{"compound": "gas-phase dissociation B(OiPr)2 → B(OiPr) + OiPr", "method": "r²SCAN-D4//ωB97X-D3(BJ)", "remark": "not checked against measurements", "bond dissociation energy at 0 K [eV]": 3.85}
{"compound": "the gas-phase dissociation RuS → Ru + S", "method": "ωB97M-V//ωB97X-D3(BJ)", "remark": "not checked against measurements; an atom's spin-orbit lowering may be too small", "bond dissociation energy at 0 K [eV]": 3.92}
{"compound": "the gas-phase dissociation Ag(C2H4) → Ag + C2H4", "method": "ωB97M-V//ωB97X-D3(BJ)", "remark": "not checked against measurements", "bond dissociation energy at 0 K [eV]": 0.09}
{"compound": "gas-phase dissociation BMe2(OH) → BMe2 + OH", "method": "B2GP-PLYP-D3(BJ)//ωB97X-D3(BJ)", "remark": "not checked against measurements", "bond dissociation energy at 0 K [eV]": 6.33}
{"compound": "gas-phase dissociation GeMe2(OMe) → GeMe2 + OCH3", "method": "B2GP-PLYP-D3(BJ)//ωB97X-D3(BJ)", "remark": "not checked against measurements; a structure keeps a stray imaginary mode", "bond dissociation energy at 0 K [eV]": 2.73}
{"compound": "gas-phase dissociation BF3(NCMe) → BF3 + MeCN", "system": "NCMe: acetonitrile", "method": "B2GP-PLYP-D3(BJ)//ωB97X-D3(BJ)", "remark": "not checked against measurements", "bond dissociation energy at 0 K [eV]": 0.29}
{"compound": "the gas-phase dissociation GaH3(CO) → GaH2(CO) + H", "method": "r²SCAN-D4//ωB97X-D3(BJ)", "remark": "not checked against measurements", "bond dissociation energy at 0 K [eV]": 2.89}
{"compound": "the gas-phase dissociation SiMe3(OCH2CF3) → SiMe3 + OCH2CF3", "method": "PBE0-D3(BJ)//ωB97X-D3(BJ)", "remark": "not checked against measurements", "bond dissociation energy at 0 K [eV]": 4.85}